DFT results

When CaSrH$_4$ (space group Pnma, no. 62) is calculated with r2SCAN, the volume per atom is 13 Å³/atom.
When Mg$_2$I$_3$Br (space group C2/m, no. 12) is calculated with r2SCAN+rVV10, the volume per atom is 33 Å³/atom.